## Cu₂Al₃ (P3̄m1), substitutional Cu on the Al sublattice paired with a single Al vacancy
r2SCAN results
remark: this method missed its lab check on diffusion in compounds; its lowest form is Cu vacancy plus 2 × Cu on Al's site
effective formation energy (stoichiometric crystal at 300 °C): 0.50 eV

## rhodium monosilicide (Pnma), Rh self-interstitial (Rhᵢ)
RPBE results
remark: not checked against measurements
effective formation energy (stoichiometric crystal at 300 °C): 3.01 eV

## Al4Ca (I4/mmm), Al vacancy
PBEsol results
remark: the same calculation in r2SCAN missed its lab check on diffusion in compounds
effective formation energy (stoichiometric crystal at 300 °C): 0.50 eV

## the V adatom on Si-terminated C40 VSi2(10-11), top atoms shifted to the lowest form found in the cut's own cell
RPBE results
remark: not checked against measurements; its lowest form is V on Si's site plus Si adatom; uses lower magnetic states in which it wasn't relaxed; this form of the face wouldn't be stable in equilibrium
effective formation energy (against the bulk, stoichiometric crystal at 300 °C): 1.05 eV